Calculated properties

We ran harmonic transition-state theory on rev-vdW-DF2 on the reaction CCHCHC(CH)CHC* → CCHCHC(C)CHC* + H* on Ru(0001) (remark: this method missed its lab check on barriers) and found that its log10 of the forward rate constant in s⁻¹ (200 °C) is 10.6, its log10 of the forward rate constant in s⁻¹ (300 °C) is 11.2, its log10 of the forward rate constant in s⁻¹ (400 °C) is 11.6 and its log10 of the backward rate constant in s⁻¹ (300 °C, per site at unit coverages) is 8.4.
We ran harmonic transition-state theory on optB88-vdW//rev-vdW-DF2 on B–H bond scission of BH* to B* + H* over Mo(110) (remark: the same calculation in rev-vdW-DF2 missed its lab check on barriers) and found that its log10 of the forward rate constant in s⁻¹ (200 °C) is 8.4, its log10 of the forward rate constant in s⁻¹ (300 °C) is 9.2, its log10 of the forward rate constant in s⁻¹ (400 °C) is 9.7 and its log10 of the backward rate constant in s⁻¹ (300 °C, per site at unit coverages) is 9.2.